Calculated properties

ωB97M-V//r2SCAN+rVV10 predicts that pentakis(dimethylamido)tantalum adsorbed on a full inhibitor layer of bis(dimethylamino)dimethylsilane (bound by SiMe2(NMe2)2 + H* → SiC4H12N* + C2H7N; 2.1 per nm²) on amorphous SiO2 with 4.1 OH per nm² (1.45 nm² cell) (remark: not checked against measurements; one patch of a glass that a learned potential made; the slab has a lower form) has a molecular E_ads, negative for exothermic adsorption of -0.91 eV.

optB88-vdW//r2SCAN+rVV10 gives tetrakis(tert-butoxo)hafnium adsorbed on a full inhibitor layer of butanal (bound by butanal → C4H8O*; 0.9 per nm²) on amorphous Si3N4 film surface with NH2 and NH site densities of 4.3 and 4.3 nm⁻², respectively (1.16 nm² supercell) (remark: not checked against measurements; crowded by its periodic images; one patch of a glass that a learned potential made; the slab has a lower form) a molecular E_ads, negative for exothermic adsorption of -1.86 eV.

rev-vdW-DF2//r2SCAN+rVV10 predicts that butanethiol adsorbed on W(110) with a (2×1) overlayer of 0.5 ML O in threefold hollow sites (1.13 nm² supercell) (remark: not checked against measurements) has a molecular E_ads, negative for exothermic adsorption of -1.23 eV.

r2SCAN+rVV10 gives bis(ethylcyclopentadienyl)ruthenium adsorbed on bare Cu(111) (0.88 nm² cell) a molecular E_ads, negative for exothermic adsorption of -1.11 eV.

RPBE//r2SCAN+rVV10 gives H2 adsorbed on TiN(111), with a full layer of NH in the places of the next N (0.93 nm² cell) (remark: not checked against measurements) a molecular E_ads, negative for exothermic adsorption of 0.03 eV.

r2SCAN+rVV10 predicts that (1-ethyl-1,4-cyclohexadiene)(ethylbenzene)ruthenium adsorbed on a full inhibitor layer of bis(dimethylamino)dimethylsilane (bound by SiMe2(NMe2)2 → SiC6H17N2* + ½ H2; 1.9 per nm²), less one molecule per cell, on bare Ru(0001) (1.57 nm² cell) (remark: not checked against measurements) has a molecular E_ads, negative for exothermic adsorption of -1.60 eV.

r2SCAN+rVV10 gives MoF6 adsorbed on a full inhibitor layer of bis(dimethylamino)dimethylsilane (bound by SiMe2(NMe2)2 + H* → SiC4H12N* + C2H7N; 1.8 per nm²), less one molecule per cell, on amorphous Al2O3 with 7.2×10¹⁴ OH/cm² (1.11 nm² supercell) (remark: not checked against measurements; includes a rearrangement of the surface; one patch of a glass that a learned potential made; the slab has a lower form) a molecular E_ads, negative for exothermic adsorption of -1.27 eV.

r2SCAN+rVV10 gives HfCl4 adsorbed on a full inhibitor layer of (dimethylamino)trimethylsilane (bound by SiMe3(NMe2) → SiC3H9* + C2H6N*; 0.8 per nm²) on bare amorphous HfO2 surface (1.19 nm² supercell) (remark: not checked against measurements; one patch of a glass that a learned potential made) a molecular E_ads, negative for exothermic adsorption of -3.07 eV.